First-principles data

1. BaTiAsPS8 (P3): optB88-vdW (remark: doubtful: it includes the strain energy of another functional's geometry) mixing enthalpy with respect to P-3 BaTiP2S8 and P-3 BaTiAs2S8 1.586 meV/atom